Computed values

crystal; system; functional; remark; elastic momentum-transfer cross section Q_m at 100 eV [Å²]; elastic momentum-transfer cross section Q_m at 300 eV [Å²]; elastic momentum-transfer cross section Q_m at 1000 eV [Å²]; elastic momentum-transfer cross section Q_m at 3000 eV [Å²]
Mg + Ge system (two neutral atoms in free space); energy: CM frame, scattering: classical, potential: repulsive part, state: lowest found; scalar-relativistic ωB97M-V; not checked against measurements; 3.03; 1.76; 0.863; 0.395